the gas-phase dissociative ionization e⁻ + Te(tBu)Cl → Te(tBu) + Cl⁺ + 2 e⁻
functional: CCSD(T)//ωB97X-D3(BJ)
remark: not checked against measurements
thermochemical reaction threshold ΔE(0 K): 15.60 eV

monoclinic ZrO2 [P21/c], Ga on the Zr site, charge +1, spin 1, about C1 symmetry, nucleus: Ga with 5 O at 1.89 to 2.13 Å, part of the defect, 2.13 Å from the atom with the most spin
functional: r2SCAN on HSE06 geometries
remark: a lower, rearranged state exists
nuclear quadrupole coupling constant (NQCC) of gallium-69: 23.6 MHz
Voronoi spin population of the atom: -0.011 electrons

bare Ta(110) surface, surface Ta atom (bonded to H and 10 Ta, and to Si of the adsorbate; level with the adsorbate-free surface's top heavy atom; one of 2 alike) beside the adsorbed product of the step SiH3* → SiH2* + H* (earlier: SiH4 dissociates at its bond to H), θ = 0.81 nm⁻²
functional: r2SCAN ΔSCF on r2SCAN+rVV10 geometries
remark: its lab check passed, but had no case like this; the product may have lower forms
BE(Ta 4f7/2) relative to the Fermi edge with single-line experimental calibration: 21.81 eV
Ta 4f7/2 binding energy shift relative to the substrate peak: 0.24 eV
ΔBE_initial(Ta 4f7/2) vs. substrate peak: 0.26 eV
Ta 4f7/2 core-level shift from the substrate line (final-state part only): -0.02 eV

ordered Mg0.125Zn0.875Se [F-43m], Mo on the Zn site, ordered alloy, Wyckoff position 4b, coordinated by 4 Se at an average distance of 2.47 Å
functional: DD-RSH-CAM
maximum stable charge state, q_max: 2 e
lower end of the stable charge-state range: -1 e

zinc-blende InP [F-43m], P on In's site next to Si on In's site, charge +1
functional: DFT (r2SCAN)
Bader charge of one P atom 1.2 Å from the defect center: -1.03 e
Bader charge of one P atom 2.3 Å from the defect center: 0.11 e
q_Bader(P) at 3.2 Å from the defect centre (mean of 2 atoms, lower-valued of 2 distinct sets there): -1.00 e
average Bader charge of 2 P atoms 3.2 Å from the defect center (higher-valued of 2 types at that distance): -0.59 e
4-atom average of the In net atomic charge (Bader) at 3.4 Å from the defect center: 0.82 e
Bader charge of one P atom 4.3 Å from the defect center: -0.59 e

amorphous Ga2O3 (a-Ga2O3), Ga atom (bonded to 4 O; 1.57 Å from the defect) at an O vacancy with one H 2.9 Å away (charge -1; as H on metal; the missing O was bonded to 3 Ga; the metals nearest to the vacant site are Ga at 1.3 Å, Ga at 1.6 Å, Ga at 2.6 Å, Ga at 3.5 Å and Ga at 3.5 Å)
functional: HSE06 on r2SCAN geometries
remark: such values missed their lab check; a learned potential made the glass; metals trap two of the electrons
⁷¹Ga quadrupolar coupling constant C_Q: 23.0 MHz

wurtzite GaN [P63mc], Mn on Ga's site next to a vacancy of Ga, charge +1, spin 2, about C1 symmetry, nucleus: Mn with 4 N at 1.68 to 1.86 Å, part of the defect and with the most spin
functional: DD-PBE0 on HSE06 geometries
remark: transition-metal guests' couplings missed their lab check; a state with opposed spins is lower; the ground state is unsure; the orbital term is left out, and may be large
A_iso(⁵⁵Mn): -41.1 MHz
⁵⁵Mn anisotropic hyperfine coupling b (A∥ = a + 2b): -18.0 MHz

SiO2/Si0.75Ge0.25(110) strained to Si, O vacancy (charge 0; 3.4 Å into the amorphous SiO2 from the interface; nearest its centre are Si at 1.2 Å, Si at 1.2 Å and O at 2.3 Å) in a stack
functional: PBEsol on HSE06 geometries
remark: atoms' shifts narrowly missed their lab check; one small model of the interface
defect-induced O 1s core-level binding-energy shift without final-state effects, for an individual atom 3.5 Å from the defect centre: -0.10 eV
defect-induced ΔEB(Si 2p) (initial state, averaged over 2 atoms 3.6 Å from the defect center): 0.06 eV
defect-induced O 1s core-level binding-energy shift without final-state effects, for an individual atom 3.7 Å from the defect centre: -0.03 eV
defect-induced Si 2p core-level binding-energy shift without final-state effects, for an individual atom 3.8 Å from the defect centre: 0.07 eV
defect-induced O 1s core-level binding-energy shift without final-state effects, for an individual atom 3.9 Å from the defect centre: -0.02 eV
defect-induced Si 2p core-level binding-energy shift without final-state effects, for an individual atom 3.9 Å from the defect centre: 0.07 eV

O vacancy near the HfO2/SiO2/Si0.5Ge0.5(001) interface (Si0.5Ge0.5 strained to Si), 1.1 Å into the amorphous SiO2 from interface 1, the upper (001) face of Si0.5Ge0.5 against SiO2, total charge 0, reaction: Si-Si + H2O → Si-OH + H-Si
functional: DFT (r2SCAN)
remark: one path at one site in one model; may include a change elsewhere in the stack; not checked against measurements
IS energy referenced to the separated reactants, neutral site and gas-phase H2O: -0.27 eV
ETS relative to neutral site + H2O(g): 0.23 eV
final-state energy relative to the isolated neutral site and gas-phase H2O: -2.47 eV

Tl-substituted InGaZnO4 (R3m, 11.1% of the Zn sublattice, 1.4×10²¹ cm⁻³), gallium and zinc occupying different crystal layers, neutral dopant superlattice, r2SCAN cell parameters of the undoped host, SOC excluded
functional: HSE06 on r2SCAN geometries
remark: not checked against measurements; one dopant per cell can't show mixed charge states
ratio of free-electron concentration to dopant concentration: 1

α-cristobalite SiO2(101) with a single-silanol surface concentration of 4.9 × 10¹⁴ cm⁻², reaction O-Si(SiCl3)Cl2* + iPrOH → O-Si(SiCl3)Cl(OiPr)* + HCl (co-reactant's ligand exchange; following O-H* + Si2Cl6 → O-Si(SiCl3)Cl2* + HCl; the grafted Si is bonded to one O of the surface; SiCl3 = trichlorosilyl), simulation cell of area 1.63 nm²
functional: HSE06-D3(BJ)//r2SCAN+rVV10 with a ωB97M-V cluster correction
remark: not checked against measurements
E_ads before reaction (negative = bound): -0.89 eV
overall reaction energy ΔE (isolated reactants → isolated products): -0.35 eV
reaction energy ΔEr before product desorption, referenced to the separated reactants: -0.81 eV
energy required to desorb the gaseous product: 0.46 eV

C [Fd-3m], interstitial C, net spin 1 μB at charge +1 and 0 μB at charge 0
functional: hybrid DFT (HSE06)
remark: the spin is unsure; may be a broken-symmetry spin state; other motions may carry the capture; such barriers missed their lab check, and real ones can be far lower
non-radiative hole-capture barrier by Marcus theory, starting from charge state 0: 1.07 eV

non-crystalline Si2N2O, reaction Si-N + HCl → Si-Cl + H-N of one molecule with one Si-N bond, one typical site, r(Si–N) = 1.76 Å, CN of attacked Si = 1 O + 3 N, CN of leaving N = 3 Si, θ(Si–N–Si) = 134°, 139° from the reacting bond
functional: transition-state theory on r2SCAN+rVV10
remark: not checked against measurements; a learned potential made the glass; no tunnelling or back reaction
log10 of the pre-exponential factor in s⁻¹ at 900 °C, including the zero-point contribution: 13.6

intermediate of the gas-phase ligand exchange NbCp(CO)4 + AlH3 → NbH(CO)4 + AlH2Cp, spin multiplicity 1, containing both the breaking and the forming bonds
functional: ωB97X-D3(BJ)
d(Al–C) for the bond formed by the reaction: 2.12 Å
Al-C Mayer bond order (bond formed by the reaction): 0.69

the reaction Si3H8* → SiH3SiH2* + SiH3* on Si-terminated C54-TiSi2(111) precovered with 5.9 I per nm², 1.36 nm² cell
functional: r2SCAN+rVV10//rev-vdW-DF2
remark: the same calculation in rev-vdW-DF2 missed its lab check on clean surfaces' barriers; it may split as it lands; the layer has a lower arrangement that the search missed; the layer rearranges into a higher form than its reference, and a lower one may exist
forward activation barrier from the adsorbed reactant: 1.25 eV

gaseous NiF(OH), name: fluoro(hydroxo)nickel
functional: G0W0@ωB97X-D3(BJ)//ωB97X-D3(BJ)
remark: not checked against measurements
vertical ionization energy from occupied level 1 (counted from the HOMO, degenerate levels as one): 11.7 eV
vertical ionization energy from occupied level 2 (counted from the HOMO, degenerate levels as one): 12.0 eV
vertical ionization energy from occupied level 3 (counted from the HOMO, degenerate levels as one): 12.1 eV
vertical ionization energy from occupied level 4 (counted from the HOMO, degenerate levels as one): 12.2 eV
vertical ionization energy from occupied level 5 (counted from the HOMO, degenerate levels as one): 12.4 eV
vertical ionization energy from occupied level 6 (counted from the HOMO, degenerate levels as one): 12.7 eV

aqueous oxidation of the Si-P bond of SiH2(OH)-PH2 (a cluster model of phosphorus-doped silicon) by H2O2 with HF, 3 further explicit waters, etchant at 1 mol/L, its parts already together, a second alternative to the lowest path found, multistep oxidation
functional: ωB97M-V/SMD//B3LYP-D4
remark: this method missed its lab check
overall free-energy barrier ΔG‡ (25 °C, largest climb from the reactants or any earlier minimum): 112.2 kJ mol⁻¹

oxygen-vacancy complex with 2 fluorine atoms near the interface of Al2O3-capped 4H-SiC(0001), a-Al2O3, 0.8 Å from interface 1 with the Si-terminated (0001) face of 4H-SiC
functional: DFT (r2SCAN)
remark: one site in one model; a lower structure may be missing; includes a wider rearrangement of the stack; not checked against measurements
binding energy (positive if bound) relative to 2 free F atoms (Fermi level at the VBM of 4H-SiC): 9.95 eV

wurtzite AlN alloyed with Zn and Ti at 8.33% and 8.33% of the cation sites, respectively, (0001)-oriented film at +3% epitaxial strain, biaxial, one Al40Zn4Ti4N48 special quasirandom structure, uniform switching through the hexagonal layered (h-BN-type) phase
functional: r2SCAN+rVV10
volume per cation at the transition state: 19.49 Å3
c/a ratio in the transition-state geometry: 1.334
calculated VBM–CBM gap (at the transition state): 1.48 eV

O-vacancy defect near the interface between Al2O3 and Al0.25Ga0.75N(0001), depth 3.1 Å in a-Al2O3 from interface 1 with the Ga face (0001) of Al0.25Ga0.75N, site with 3 Al neighbours
functional: hybrid DFT (HSE06)
remark: one site in one model; not converged with the cell's size; a lower structure may be missing; this method missed its lab check
E(+2/0) − EV, with EV of Al0.25Ga0.75N: 3.01 eV
(+2/0) charge transition level below the CBM of Al0.25Ga0.75N: 0.70 eV
+2/0 trap level above the valence band edge of amorphous Al2O3: 3.48 eV
thermodynamic transition level (+2/0), energy below the conduction band minimum of amorphous Al2O3: 1.96 eV

amorphous In-Ga-Zn oxide (In:Ga:Zn = 1:2:1), O atom (neighbours Ga at 1.85 Å (which has 4 O), Zn at 1.92 Å (4 O), In at 2.06 Å (4 O); 3.03 Å from the defect) at an O vacancy (charge 0; the missing O was bonded to 1 In, 1 Ga and 1 Zn; nearest metals Ga at 1.7 Å, Zn at 1.7 Å, In at 2.9 Å, Ga at 3.1 Å and Ga at 3.2 Å)
functional: LAK ΔSCF on r2SCAN geometries
remark: not checked against measurements; a learned potential made the glass; includes a lasting rearrangement of the glass
ΔBE(O 1s) relative to the O mean in the defect-free film: 0.61 eV

one Br atom on free-standing monolayer h-BN with a four-atom hole (one N and its three neighbours) whose 6 rim atoms each carry one H
functional: transition-state theory on r2SCAN+rVV10
remark: not checked against measurements; the atom probably desorbs more easily than it passes; rough, by a factor of ten or more; no tunnelling
log₁₀ of the rate in s⁻¹ of crossing the membrane's permeation barrier from the landing site (T = 25 °C): -18.9
log10 ν₀ for crossing through the sheet from the landing site, 25 °C (ν₀ in s⁻¹): 11.3
log₁₀ of the rate in s⁻¹ of crossing the membrane's permeation barrier from the landing site (T = 400 °C): -2.0
log10 ν₀ for crossing through the sheet from the landing site, 400 °C (ν₀ in s⁻¹): 11.4

bare (100)-oriented ZrN surface, ordered monolayer of the amine C6H7N (R-NH2 → RNH2*, R = phenyl), 3.82 molecules/nm², 2 per cell
functional: optB88-vdW on rev-vdW-DF2 geometries
remark: this kind of calculation missed its lab check; such changes were mostly too negative; noisy by about 0.05 eV
coating-induced work function change: -0.45 eV

amorphous 2:1:3 indium-gallium-zinc oxide, In atom (bonded to 5 O; 2.55 Å from the defect) at interstitial H (charge +1; as a hydroxyl; nearest metals In at 2.5 Å, In at 2.6 Å, Ga at 2.6 Å, Zn at 2.7 Å and In at 2.7 Å)
functional: DFT (r2SCAN)
remark: not checked against measurements; a learned potential made the glass; without the cell's charged background, about 0.2 eV higher per unit of positive charge; with the core hole its sign may differ
initial-state In 1s core-level binding energy shift relative to the In average in the defect-free film: 0.33 eV
initial-state contribution to the In 1s binding energy shift, referenced to the same atom with no defect present: 0.21 eV